Simulation summary

BEEF-vdW run on CrNb9 (space group P4/mmm), on the lattice of TiNb9 finished: density of states within about 0.2 eV of the Fermi level = 1.562 states/eV per atom